First-principles data

When cubic CdTe(110) on top of tetragonal Cu2HgGeS4(110) is calculated with r²SCAN+rVV10, the work of separation is 0.39 J/m², the shortest distance across is 2.49 Å and the interface dipole is -0.51 eV.

When the Ta-ended Ta2N(10−11) (ε-Fe2N structure)/Fe(110) interface is calculated with r²SCAN+rVV10 (remark: this method failed its lab check), the work of separation is 4.27 J/m², the work of adhesion (at most twice the metal's surface energy) is 4.27 J/m² and the contact angle is 60 degrees.

When P63/mmc Cr2AlC(0001) on R-3m KNdTe2(10-14) is calculated with r²SCAN+rVV10 (remark: this method failed a lab check: work of separation), the work of separation is 1.75 J/m².

When orthorhombic BaMgF4(010) on top of rhombohedral BiFeO3(11-20) is calculated with r²SCAN+rVV10, the work of separation is 0.75 J/m², the shortest distance across is 2.35 Å and the interface dipole is 0.21 eV.

When orthorhombic Y4C5(010) on top of trigonal CaMg2Bi2(0001) is calculated with r²SCAN+rVV10 (remark: this method failed a lab check: work of separation), the work of separation is 1.52 J/m².

We ran r²SCAN+rVV10 on cubic TiNiSn(110) on top of cubic GaSb(110) and found that its work of separation is 2.47 J/m², its shortest distance across is 2.50 Å and its interface dipole is 0.09 eV.

When Cmc21 Ge2ON2(110) on Cmcm Ta3N5(110) is calculated with r²SCAN+rVV10, the work of separation is 1.80 J/m², the shortest distance across is 1.82 Å and the interface dipole is 0.60 eV.

When Fm-3m CaF2(110) on Pnma Sb2S3(100) is calculated with r²SCAN+rVV10, the work of separation is 0.28 J/m², the shortest distance across is 2.81 Å and the interface dipole is -0.51 eV.

When cubic La(111) on top of cubic YB6(111) is calculated with r²SCAN+rVV10, the work of separation is 2.17 J/m², the shortest distance across is 2.61 Å and the contact potential is -0.84 eV.

We ran r²SCAN+rVV10 on monoclinic CuAl(001) on top of hexagonal K3P(10-10) (remark: this method failed a lab check: work of separation) and found that its work of separation is 1.30 J/m².

When CsCl-type HoMg(110) on top of tetragonal Nb4O5(100) is calculated with r²SCAN+rVV10, the work of separation is 3.29 J/m², the shortest distance across is 1.98 Å and the contact potential is -0.46 eV.

We ran r²SCAN+rVV10 on Sb(0001) on PbF2(111) (fluorite structure) (remark: this method failed a lab check: a work of adhesion's change between two substrates) and found that its work of separation is 0.25 J/m² and its work of adhesion (at most twice the metal's surface energy) is 0.25 J/m².